Calculated properties

Sc4Ir7Ge6 (Im-3m), La substituting for Sc, 1 in 8 by r²SCAN => unit-cell parameter a 8.204 Å, average of the 12 shortest interatomic distances from the doping site 2.999 Å, volume change per atom 2.122 %
InAl2P2As (Cm), (010) surface, 10.0 Å film by HSEsol => calculated E_g (direct) 1.936 eV
AgCu (P4/mmm), (110) surface, 4.1 Å film by HSE (remark: doubtful) => workfunction 4.37 eV
Y4InSe2S (I4/mmm) by DFT-LDA => near-Fermi-level density of states (DOS, window half-width ≈ 0.4 eV) 0.300 states/eV per atom, mixing energy relative to Y4InSe3 and Y4InS3 in the I4/mmm structure 1.933 meV/atom